DFT results

| Crystal | Space group | Functional | Result |
|---|---|---|---|
| Ag2CuF5 | Pbam, No. 55 | HSE | calculated bandgap energy 0.00 eV |
| ordered AgTe0.5S0.5 | P21, No. 4 | r²SCAN | electron effective mass 0.37 m_e |
| ScTi2Se4 | C2/m, No. 12 | r²SCAN | Sc 3d PDOS at EF (states/eV/Sc atom) 0.36; Ti 3d PDOS at EF (states/eV/Ti atom) 0.79; Se 4p PDOS at EF (states/eV/Se atom) 0.040 |
| Rb2TlCl3 | Immm | r2SCAN+rVV10 | formation energy from the elements -1.91 eV/atom |
| MoO(AsO4) | P4/n, No. 85 | r2SCAN+U+rVV10 | net spin moment 0.00 Bohr magnetons per atom |
| Sc2NbCo5B2 | P4/mbm, No. 127 | r²SCAN | formation energy from the elements -0.39 eV/atom |
| YFe4Ge2 | P42/mnm, No. 136 | r²SCAN | ⟨q_Bader⟩(Y) 1.64 e; ⟨q_Bader⟩(Fe) 0.06 e; ⟨q_Bader⟩(Ge) -0.94 e |
| NaBa4Bi3O12 | Im-3m, No. 229 | r²SCAN | electric field gradient asymmetry η at the bismuth nucleus 0.00; magnitude of the Bi quadrupole coupling constant 575 MHz; highest nuclear quadrupole resonance frequency of bismuth 95.9 MHz |